DFT results

Q: What does r²SCAN+rVV10 give for a free-standing (011) film of 8 cation layers cut from polar orthorhombic (Pca21) HfO2 (polar axis c, at +3% biaxial strain, bare, faces named by its polarization as cut) (remark: not checked against measurements; the film left that phase as it relaxed, and what it became depends on the search)?
A: The average Bader charge on the cations of cation plane 1, counting from the surface with positive polarization charge is 2.61 e, the average Bader charge on the cations of cation plane 2, counting from the surface with positive polarization charge is 2.63 e, the average Bader charge on the cations of cation plane 3, counting from the surface with positive polarization charge is 2.64 e, the average Bader charge on the cations of cation plane 4, counting from the surface with positive polarization charge is 2.65 e, the average Bader charge on the cations of cation plane 5, counting from the surface with positive polarization charge is 2.65 e and the average Bader charge on the cations of cation plane 6, counting from the surface with positive polarization charge is 2.64 e.